Within SCAN+rVV10, Hf2MnNi3 (R-3m) (spins up-up-down-down) is found to have a net moment of 0.00 μB/atom.
Within vdW-DF, tetragonal Ni3Zn (I4/mmm, #139) is found to have a net moment of 0.18 μB/atom.
cubic CoIrAl (F-43m, #216) was studied in PBEsol, where its net moment equals 0.71 μB/atom.
monoclinic TaMnAu6 (C2/m, #12) was studied in r²SCAN+rVV10, where its net moment equals 0.55 μB/atom.